r2SCAN+rVV10 gives Tl3AcNp2Te6 (C2/m) a m*h (13° off [10−1]) of 0.19 m₀, a m*h (10° off [101]) of 0.96 m₀ and a hole effective mass along the b axis of 1.2 m₀.

r2SCAN+rVV10 gives monoclinic CuAuF5 (C2/c, no. 15) a m*h (7° off [101]) of 5.8 m₀, a hole effective mass along the b axis of 8.9 m₀ and a m*h (5° off [10−1]) of 38 m₀.

r2SCAN+U gives monoclinic Bi2NiInO6 (Pc, no. 7) an effective mass of holes along c* of 3.3 m₀, a hole effective mass along the b axis of 5.0 m₀ and a mh* (∥ a) of 11 m₀.

r2SCAN+rVV10 predicts that triclinic C17H17BrO4 (P-1, no. 2) has a mh* (∥ a) of 7.5 m₀.

r2SCAN+rVV10 gives monoclinic Rb2YBiS4 (P2/m, no. 10) a mh* (∥ a) of 0.33 m₀, a hole effective mass along the b axis of 2.2 m₀ and an effective mass of holes along c* of 3.6 m₀.

r2SCAN+U gives monoclinic Sr5Ca3Mn7TiO24 (Cm, no. 8) a hole effective mass along the b axis of 1.1 m₀ and a mh* (∥ a) of 1.1 m₀.

r2SCAN+rVV10 gives monoclinic C15H12BrNO (P21, no. 4) a mh* (∥ a) of 2.0 m₀ and a hole effective mass along the b axis of 2.3 m₀.

r2SCAN+rVV10 predicts that rhombohedral Li4SmTm3Te8 (R-3m, no. 166) has a mh* (ab plane) of 0.77 m₀ and a hole mass parallel to the c-axis of 0.38 m₀.

r²SCAN predicts that monoclinic BaTaH7 (P21, no. 4) has a hole mass 5° off the a-axis of 0.75 m₀, a hole effective mass along the b axis of 2.4 m₀ and a hole mass 5° off the ab-plane normal of 8.2 m₀.

r2SCAN+rVV10 gives tetragonal PmOI (P4/nmm, no. 129) a mh* (ab plane) of 0.67 m₀ and a hole mass parallel to the c-axis of 1.7 m₀.

r²SCAN gives CdPuF5 (C2/c) a hole mass parallel to the c-axis of 36 m₀.

r2SCAN+rVV10 gives trigonal Cs3SrGe2Cl9 (P-3m1, no. 164) a mh* (ab plane) of 0.50 m₀ and a hole mass parallel to the c-axis of 0.58 m₀.

r2SCAN+rVV10 predicts that monoclinic Pb2NpCl8 (C2/m, no. 12) has a m*h (19° off [101]) of 6.0 m₀, a hole effective mass along the b axis of 11 m₀ and a m*h (18° off [10−1]) of 14 m₀.

r²SCAN gives rhombohedral Tm6PuO12 (R-3, no. 148) a mh* (ab plane) of 18 m₀ and a hole mass parallel to the c-axis of 11 m₀.

In experiments on ZnSe (phase not stated), the hole mass is 0.6 m_e (300 K, zincblende and wurtzite not distinguished). r²SCAN gives wurtzite ZnSe (P63mc) a mh* (ab plane) of 0.85 m₀ and a hole mass parallel to the c-axis of 1.3 m₀.

r²SCAN gives rhombohedral Ba2YbBiO6 (R-3, no. 148) a mh* (ab plane) of 3.0 m₀ and a hole mass parallel to the c-axis of 3.8 m₀.